DFT results

PBEsol predicts that C at the grain boundary of a Σ7 (321)[1̄11] symmetric tilt bicrystal of bcc Mo (solute coverage 1.08 atoms/nm²) (remark: the same calculation in r2SCAN missed its lab check) has a segregation energy at the most stable site, relative to the most stable site in bulk Mo (negative = bound) of -1.84 eV.